InGaZnO4 in a low-density amorphous state at 4.75 g/cm³, O atom (bonded to 2 In and 1 Ga; 3.44 Å from the defect) at an O vacancy holding two H (charge +2; as one H on metal and a hydroxyl; the missing O was bonded to 2 In and 1 Zn; nearest metals In at 2.0 Å, Zn at 2.5 Å, Zn at 2.8 Å, Zn at 3.7 Å and Ga at 4.0 Å) | LAK on r2SCAN geometries (remark: such values missed their lab check; a learned potential made the glass; includes a lasting rearrangement of the glass) | quadrupole coupling C_Q of ¹⁷O: 5.43 MHz